Calculated properties

Calculations on trigonal CoAgCuPd [No. 156] (ε_biax = +2.4% in the (0001) plane) with DFT-PBEsol yield a strain normal to the (0001) plane of -2.090 %.

Calculations on KNbSe2 [P63/mmc] (-1% biaxial strain in the (0001) plane) with DFT-PBE yield a strain normal to the (0001) plane of 0.466 %.

Calculations on rhombohedral Zr3CN [No. 148] (ε_biax = -1% in the (0001) plane) with DFT-PBEsol yield a strain normal to the (0001) plane of 0.707 %.

Calculations on rhombohedral ZnSiN2 [No. 160] (ε_biax = -1% in the (0001) plane) with DFT-PBE yield a strain normal to the (0001) plane of 0.479 %.

Calculations on hexagonal WSnS4 [No. 187] (ε_biax = -1.2% in the (0001) plane) with PBE+D3(BJ) yield a strain normal to the (0001) plane of 0.397 %.

With rev-vdW-DF2, we obtain for trigonal W3MoSSe7 [No. 156] (ε_biax = -1% in the (0001) plane) a strain normal to the (0001) plane of 0.461 %.

With DFT-PBEsol, we obtain for rhombohedral In2ScAlN4 [No. 160] (ε_biax = +0.5% in the (0001) plane) a strain normal to the (0001) plane of -0.243 %.

Calculations on hexagonal KAs4O6I [No. 191] (ε_biax = +0.5% in the (0001) plane) with DFT-PBE yield a strain normal to the (0001) plane of -0.340 %.